Computed values

Ta(CH3CH(CH2)CH3)(CH3)3Cl* + H* → Ta(CH3)3Cl* + CH3CH(CH3)CH3* on the Al-terminated Al3Ta(110) surface by rev-vdW-DF2 (remark: this method puts whole depositions too far uphill) -> reaction energy (each species adsorbed separately) -1.73 eV
the reaction SiH2I* → SiHI* + H* on Ni/Si-terminated NiSi(010) (axes b < a < c) by rev-vdW-DF2 (remark: not checked against measurements) -> reaction energy (each species adsorbed separately) -0.69 eV
amorphous TiO2 with 4.1 OH per nm², reaction O-H* + butanal → O-(butanal·H)*, 1.46 nm² cell by rev-vdW-DF2//r2SCAN+rVV10 (remark: not checked against measurements; one patch of a glass that a learned potential made) -> reaction energy (from the separated reactants to the adsorbed products) -0.82 eV
the reaction Al(CH3CH(CH2)CH3)(iPr-amd)* → Al(CH3CH(CH2)CH3)* + iPr-amd* on Al/Co-terminated CoAl(110), iPr-amd: N,N'-diisopropylacetamidinate by optB88-vdW//rev-vdW-DF2 (remark: this method puts whole depositions too far uphill) -> reaction energy (each species adsorbed separately) 0.18 eV
dissociation of adsorbed MoO(NH2)(OH) into adsorbed MoO2(NH2) and H on Mo/N-terminated β-Mo2N(001) by optB88-vdW//rev-vdW-DF2 (remark: this method puts whole depositions too far uphill) -> reaction energy (each species adsorbed separately) -0.61 eV
Br loss from MoO2Br* to give MoO2* and Br* on the Si-terminated (10-11) facet of hexagonal-phase MoSi2 by optB88-vdW//rev-vdW-DF2 (remark: this method puts whole depositions too far uphill; the surface itself rearranges) -> reaction energy (each species adsorbed separately) -0.13 eV
surface reaction Rh(CH2CHCH2)3* + O* ⟶ Rh(CH2CHCH2)2* + CH2CH(CH2)O* on the Rh(211) slab by rev-vdW-DF2 (remark: this method puts whole depositions too far uphill) -> reaction energy (each species adsorbed separately) 0.10 eV
CH3C(O)2CHC(CH3)O* → CH3C(O)2CHC(CH2)O* + H* on Ru(10-11) by r2SCAN+rVV10//rev-vdW-DF2 (remark: not checked against measurements) -> reaction energy (each species adsorbed separately) -0.60 eV